AlN(10-10) fully covered with Al–OH and N–H groups (one adsorbate per top-layer Al or N), band of the O-H stretch of weakly hydrogen-bonded OH bonded to Al (4 modes per cell) at the reacting site before the step O-H* + MoO2Cl2 → O-MoO2Cl* + HCl, 0.9 nm² cell by r2SCAN+rVV10 (remark: not checked against measurements) → infrared band strength per cell for out-of-plane polarisation 56 km/mol
(0001)-oriented β-Si3N4 with 6.0 NH2 and 6.0 NH surface species per nm², band of the less bonded N-H stretch of hydrogen-bonded NH2 bonded to Hf and Si (one mode per cell) at the reacting site before the step N-HfCl2(NH2)* + NH3 → N-HfCl(NH2)2* + HCl (earlier: HfCl4 binds at N-H and loses Cl as HCl, then NH3 replaces the grafted group's Cl with NH2, releasing HCl), 1.5 nm² cell by GGA-PBEsol (remark: not checked against measurements; rough, from few k-points) → absolute IR intensity A per cell (E ∥ surface, both directions summed) 200 km/mol
H/Si(001)-(2×1) (fully covered apart from the reacting sites), band of the symmetric Si-B stretch of BH2 bonded to two Si (one mode per cell) at the reacting site after the step B2H6(g) → BH3* + BH3(g) (at the two atoms of one dimer (bare Si and bare Si)), 2.4 nm² cell by r2SCAN+rVV10 (remark: not checked against measurements; the product may have lower forms) → infrared band strength per cell for out-of-plane polarisation 0.2 km/mol
hydroxylated (101) face of α-cristobalite SiO2 with 4.9 OH nm⁻² present as single silanols, band of the symmetric C-H stretch of CH3 bonded to O (3 modes per cell) at the reacting site before the step O-Hf(OMe)3* + H2S → O-Hf(OMe)2(SH)* + MeOH (earlier: Hf(OMe)4 monomer binds at O-H and loses OMe as MeOH), 1.6 nm² cell by r2SCAN+rVV10 (remark: not checked against measurements) → infrared band strength per cell for out-of-plane polarisation 88 km/mol
OH-terminated monoclinic ZrO2(001) (7.5 bridging OH nm⁻²), band of the bend of OH bonded to two Zr (mixed with the symmetric Zr-O stretch of OH bonded to two Zr; antisymmetric Zr-O stretch of OH bonded to two Zr; the 4th highest in wavenumber of 4 such; one mode per cell) at the reacting site before the step O-H* + SiMe3(NMe2) → O-SiMe3* + HNMe2, 1.1 nm² cell by r2SCAN+rVV10 (remark: not checked against measurements; less sure, as it couples to atoms that were held) → infrared band strength per cell for out-of-plane polarisation 3.7 km/mol
clean Si0.5Ge0.5(001)-2×1, band of the scissor of SiH2 bonded to C and Si (one mode per cell) at the reacting site after the step SiH3CH3(g) → SiH2CH3* + H* (at the two atoms of one dimer (bare Si and bare Si)), 2.5 nm² cell by GGA-PBEsol (remark: not checked against measurements; the product may have lower forms) → infrared band strength per cell for out-of-plane polarisation 0.8 km/mol
bare α-Al2O3(0001) slab, band of the Al-N stretch of N bonded to Al and two C (mixed with the motion of the slab's own bonds; symmetric N-C stretch of CH3 bonded to N; one mode per cell) at the reacting site after the step SiMe2(NMe2)2 → SiMe2(NMe2)* + NMe2*, 1.4 nm² cell by rev-vdW-DF2 (remark: not checked against measurements; other bonds also changed, which the equation doesn't show; the product may have lower forms; less sure, as it couples to atoms that were held) → infrared band strength per cell for out-of-plane polarisation 34 km/mol
Mo(110) with no preadsorbed species, band of the O-C stretch of CH3 bonded to O (one mode per cell) at the reacting site before the step OMe* → H2C=O* + H* (earlier: OMe is adsorbed alone), 1.1 nm² cell by rev-vdW-DF2 (remark: not checked against measurements) → infrared band strength per cell for out-of-plane polarisation 44 km/mol
amorphous HfO2 surface carrying 6.7 × 10¹⁴ OH/cm², band of the O-H stretch of hydrogen-bonded OH bonded to two Hf (one mode per cell) at the reacting site before the step O-H* + MoO2Cl2 → O-MoO2Cl* + HCl, 1.2 nm² cell by rev-vdW-DF2 (remark: not checked against measurements; one small patch, and a learned potential made the glass) → infrared band strength per cell for out-of-plane polarisation 8.6 km/mol
amorphous InGaZnO4 surface carrying 6.9 × 10¹⁴ OH/cm², band of the antisymmetric Si-Cl stretch of Cl bonded to Si (3 modes per cell) at the reacting site after the step O-H* + Si2Cl6 → O-Si(SiCl3)Cl2* + HCl (SiCl3 = trichlorosilyl), 1.2 nm² cell by rev-vdW-DF2 (remark: not checked against measurements; one small patch, and a learned potential made the glass; the product may have lower forms) → infrared band strength per cell for out-of-plane polarisation 72 km/mol
Ir(111) with no preadsorbed species, band of the bend of IrH bonded to 9 Ir (the lower in wavenumber of 2 such; 3 modes per cell) at the reacting site after the step H2 → H* + H* (H2 dissociates at a bond to H), 1.0 nm² cell by GGA-PBEsol (remark: not checked against measurements; the product may have lower forms) → infrared band strength per cell for out-of-plane polarisation 0.0 km/mol
Ru(0001) with no preadsorbed species, band of the C-C stretch of CH3 bonded to C (2 modes per cell) at the reacting site before the step ZnEt* → Zn* + Et* (earlier: ZnEt2 dissociates at its bond to Et), 1.0 nm² cell by GGA-PBEsol (remark: not checked against measurements) → infrared band strength per cell for out-of-plane polarisation 1.9 km/mol
bare La2O3(0001) in its hexagonal phase, band of the rock of CH3 bonded to N (mixed with the antisymmetric N-C stretch of CH3 bonded to N; the 3rd highest in wavenumber of 4 such; one mode per cell) at the reacting site after the step SiMe3(NMe2) → SiMe3* + NMe2*, 1.2 nm² cell by r2SCAN+rVV10 (remark: not checked against measurements; the product may have lower forms) → infrared band strength per cell for out-of-plane polarisation 0.1 km/mol
Rh(111) with no preadsorbed species, band of the up-and-down vibration of H bonded to three Rh (4 modes per cell) at the reacting site after the step SiH3* → SiH2* + H* (earlier: SiH4 dissociates at its bond to H), 1.0 nm² cell by rev-vdW-DF2 (remark: not checked against measurements; two H had left the Si atom beforehand, which the equation doesn't show; the product may have lower forms) → infrared band strength per cell for out-of-plane polarisation 0.2 km/mol
MgO(111) surface carrying 13.1 bridging OH groups per nm², band of the O-H stretch of OH bonded to three Mg (9 modes per cell) at the reacting site before the step O-H* + Hf(NMe2)4 → O-Hf(NMe2)3* + HNMe2, 0.9 nm² cell by GGA-PBEsol (remark: not checked against measurements; rough, from few k-points) → absolute IR intensity A per cell (E ∥ surface, both directions summed) 0.0 km/mol
2×1-reconstructed (100) face of germanium with each row consisting of identically oriented OH–Ge–Ge–H dimers, band of the Hf-O stretch of O bonded to Ge and Hf (mixed with the motion of the slab's own bonds; Ge-O stretch of O bonded to Ge and Hf; 2 modes per cell) at the reacting site after the step O-H* + Hf(NEtMe)4 → O-Hf(NEtMe)3* + HNEtMe, 1.3 nm² cell by GGA-PBEsol (remark: not checked against measurements; the product may have lower forms; rough, from few k-points) → absolute IR intensity A per cell (E ∥ surface, both directions summed) 19 km/mol